formula, symmetry, functional, remark, highest phonon wavenumber at q = 0 (without LO–TO splitting) [cm⁻¹]
TiTaFeCo, F-43m, r2SCAN, without LO-TO splitting, 259
In₈Al₂P₈BiSb, "Pm, No. 6", PET-MAD-S 1.6 (machine-learned potential), without LO-TO splitting, 418
Be3CdZn3S7, R3m, PET-OMAD-S (machine-learned potential), without LO-TO splitting, 625
FeSnPb, Ima2, PET-OMat-S (machine-learned potential), without LO-TO splitting, 169